First-principles data

DFT (r2SCAN) gives MgPbSn₄Se₆ (P2/m, no. 10) (+1.2% shear, axes [001] and [010]) a strain-induced change in total energy of 0.471 meV/atom and a τ_shear of 0.470 GPa.